{"compound": "MgZnO2", "space_group": "Pmmn", "method": "r²SCAN", "first-shell Mg bond distance (max.) [angstrom]": 2.116}